Relaxed structures from a DFT study of these cases:
- tricarbonyl(2,3-dimethylbutadiene)ruthenium adsorbed on bare TiC(100)
- the reaction Ru(dmbd)(CO)3 → Ru(dmbd)(CO)2* + CO* (Ru(dmbd)(CO)3 = tricarbonyl(2,3-dimethylbutadiene)ruthenium) on bare TiC(100)
- the reaction Ru(dmbd)(CO)3 → C9H9O3Ru* + H* (by C-H scission; Ru(dmbd)(CO)3 = tricarbonyl(2,3-dimethylbutadiene)ruthenium) on bare TiC(100)

They can include metastable forms and reference structures, such as a clean host or a free molecule. Learned potentials proposed many of the starting structures, and made any amorphous part.

A slab (C61H10O3RuTi52), relaxed in r2SCAN+rVV10 with the first 52 atoms held:
127
Lattice="11.0156 0 0 0 11.0156 0 0 0 27.5" pbc="T T F"
C 0 0 6
Ti 2.118 0.424 6
C 4.237 0.847 6
Ti 6.355 1.271 6
C 8.474 1.695 6
Ti 10.592 2.118 6
C 1.695 2.542 6
Ti 3.813 2.966 6
C 5.932 3.389 6
Ti 8.05 3.813 6
C 10.168 4.237 6
Ti 1.271 4.66 6
C 3.389 5.084 6
Ti 5.508 5.508 6
C 7.626 5.932 6
Ti 9.745 6.355 6
C 0.847 6.779 6
Ti 2.966 7.203 6
C 5.084 7.626 6
Ti 7.203 8.05 6
C 9.321 8.474 6
Ti 0.424 8.897 6
C 2.542 9.321 6
Ti 4.66 9.745 6
C 6.779 10.168 6
Ti 8.897 10.592 6
Ti 0 0 8.16
C 2.118 0.424 8.16
Ti 4.237 0.847 8.16
C 6.355 1.271 8.16
Ti 8.474 1.695 8.16
C 10.592 2.118 8.16
Ti 1.695 2.542 8.16
C 3.813 2.966 8.16
Ti 5.932 3.389 8.16
C 8.05 3.813 8.16
Ti 10.168 4.237 8.16
C 1.271 4.66 8.16
Ti 3.389 5.084 8.16
C 5.508 5.508 8.16
Ti 7.626 5.932 8.16
C 9.745 6.355 8.16
Ti 0.847 6.779 8.16
C 2.966 7.203 8.16
Ti 5.084 7.626 8.16
C 7.203 8.05 8.16
Ti 9.321 8.474 8.16
C 0.424 8.897 8.16
Ti 2.542 9.321 8.16
C 4.66 9.745 8.16
Ti 6.779 10.168 8.16
C 8.897 10.592 8.16
C 11.013 0 10.325
Ti 2.11 0.428 10.3
C 4.241 0.854 10.307
Ti 6.352 1.274 10.281
C 8.473 1.695 10.31
Ti 10.592 2.11 10.281
C 1.695 2.54 10.313
Ti 3.821 2.956 10.277
C 5.936 3.383 10.304
Ti 8.049 3.806 10.283
C 10.168 4.237 10.324
Ti 1.275 4.655 10.296
C 3.397 5.083 10.327
Ti 5.51 5.51 10.293
C 7.631 5.931 10.321
Ti 9.742 6.36 10.306
Ti 2.978 7.214 10.33
C 5.087 7.625 10.332
Ti 7.187 8.05 10.285
C 9.322 8.476 10.346
Ti 0.431 8.913 10.335
C 2.537 9.319 10.348
Ti 4.669 9.739 10.302
C 6.769 10.168 10.31
Ti 8.899 10.607 10.296
C 0.846 6.784 10.376
Ti 4.251 0.862 12.386
Ti 8.449 1.697 12.385
Ti 1.709 2.539 12.383
Ti 5.941 3.382 12.381
Ti 10.164 4.178 12.374
Ti 3.425 5.007 12.378
Ti 7.594 5.896 12.376
Ti 9.237 8.514 12.383
Ti 2.604 9.419 12.443
Ti 6.773 10.193 12.383
Ti 10.977 0.09 12.494
C 2.148 0.46 12.474
C 6.357 1.277 12.49
C 10.586 2.125 12.503
C 3.825 2.966 12.489
C 8.052 3.801 12.49
C 1.285 4.635 12.486
C 5.546 5.468 12.464
C 9.74 6.334 12.535
Ti 0.86 6.696 12.465
C 2.991 7.155 12.504
Ti 5.165 7.619 12.51
C 7.2 8.054 12.509
C 4.674 9.783 12.485
C 8.848 10.607 12.461
C 0.389 8.902 12.608
H 9.608 6.559 13.627
C 3.216 7.571 13.853
C 0.599 9.366 13.956
O 0.015 10.399 14.439
O 4.335 7.336 14.455
H 0.508 5.688 14.655
Ru 1.91 8.444 15.09
C 0.833 6.49 15.324
C 2.876 10.043 15.403
H 9.153 5.801 15.495
O 3.475 10.979 15.698
H 1.612 6.032 15.946
C 9.433 6.727 15.985
C 10.728 7.093 16.077
H 9.512 9.596 16.233
H 8.637 7.292 16.452
C 0.125 8.309 16.808
C 10.137 9.378 17.098
C 1.408 8.405 17.306
H 2.039 7.528 17.434
H 10.622 10.298 17.419
H 9.482 9.036 17.907
H 1.685 9.269 17.898

A slab (C61H10O3RuTi52), relaxed in r2SCAN+rVV10 with the first 52 atoms held:
127
Lattice="11.0156 0 0 0 11.0156 0 0 0 27.5" pbc="T T F"
C 0 0 6
Ti 2.118 0.424 6
C 4.237 0.847 6
Ti 6.355 1.271 6
C 8.474 1.695 6
Ti 10.592 2.118 6
C 1.695 2.542 6
Ti 3.813 2.966 6
C 5.932 3.389 6
Ti 8.05 3.813 6
C 10.168 4.237 6
Ti 1.271 4.66 6
C 3.389 5.084 6
Ti 5.508 5.508 6
C 7.626 5.932 6
Ti 9.745 6.355 6
C 0.847 6.779 6
Ti 2.966 7.203 6
C 5.084 7.626 6
Ti 7.203 8.05 6
C 9.321 8.474 6
Ti 0.424 8.897 6
C 2.542 9.321 6
Ti 4.66 9.745 6
C 6.779 10.168 6
Ti 8.897 10.592 6
Ti 0 0 8.16
C 2.118 0.424 8.16
Ti 4.237 0.847 8.16
C 6.355 1.271 8.16
Ti 8.474 1.695 8.16
C 10.592 2.118 8.16
Ti 1.695 2.542 8.16
C 3.813 2.966 8.16
Ti 5.932 3.389 8.16
C 8.05 3.813 8.16
Ti 10.168 4.237 8.16
C 1.271 4.66 8.16
Ti 3.389 5.084 8.16
C 5.508 5.508 8.16
Ti 7.626 5.932 8.16
C 9.745 6.355 8.16
Ti 0.847 6.779 8.16
C 2.966 7.203 8.16
Ti 5.084 7.626 8.16
C 7.203 8.05 8.16
Ti 9.321 8.474 8.16
C 0.424 8.897 8.16
Ti 2.542 9.321 8.16
C 4.66 9.745 8.16
Ti 6.779 10.168 8.16
C 8.897 10.592 8.16
Ti 2.104 0.422 10.349
C 4.235 0.847 10.332
Ti 6.362 1.276 10.279
C 8.466 1.697 10.311
Ti 10.599 2.132 10.306
C 1.695 2.55 10.329
Ti 3.807 2.973 10.297
C 5.937 3.393 10.302
Ti 8.046 3.812 10.282
C 10.173 4.228 10.314
Ti 1.276 4.645 10.284
C 3.39 5.086 10.31
Ti 5.514 5.507 10.279
C 7.624 5.929 10.31
Ti 9.745 6.364 10.31
C 0.845 6.793 10.349
Ti 2.961 7.206 10.305
C 5.09 7.628 10.312
Ti 7.199 8.047 10.283
C 9.332 8.473 10.337
Ti 0.415 8.901 10.258
Ti 4.663 9.745 10.295
C 6.774 10.166 10.317
Ti 8.893 10.582 10.305
C 2.521 9.317 10.373
C 0.001 10.999 10.363
Ti 10.897 0.074 12.449
Ti 4.308 0.877 12.378
Ti 8.45 1.713 12.385
Ti 5.931 3.398 12.379
Ti 10.144 4.238 12.388
Ti 3.423 5.086 12.376
Ti 7.619 5.903 12.381
Ti 0.865 6.691 12.409
Ti 5.109 7.605 12.377
Ti 6.768 10.176 12.388
C 2.169 0.458 12.513
C 6.352 1.28 12.49
C 10.554 2.122 12.491
Ti 1.711 2.628 12.519
C 3.857 3.004 12.457
C 8.045 3.817 12.49
C 1.279 4.677 12.519
C 5.515 5.511 12.487
C 9.736 6.308 12.461
C 2.987 7.185 12.485
C 7.19 8.045 12.497
Ti 9.19 8.43 12.475
Ti 2.645 9.265 12.491
C 4.668 9.736 12.508
C 8.86 10.612 12.489
C 0.436 8.883 12.974
C 1.863 0.699 13.887
C 10.722 8.763 14.164
O 2.043 1.852 14.429
O 9.657 8.299 14.586
H 3.313 8.269 14.696
Ru 0.971 10.144 14.936
H 1.765 6.614 15.156
C 10.463 0.192 15.275
C 2.86 9.012 15.347
O 9.611 0.837 15.702
H 3.572 9.729 15.737
C 1.43 7.046 16.104
H 0.361 6.867 16.217
C 1.804 8.495 16.18
H 2.622 0.012 16.877
H 1.949 6.493 16.894
C 1.564 10.796 16.892
C 1.111 9.427 17.002
H 0.963 0.534 17.389
H 10.327 8.293 17.403
C 10.965 9.045 17.867
H 10.356 9.919 18.092
H 0.312 8.641 18.817
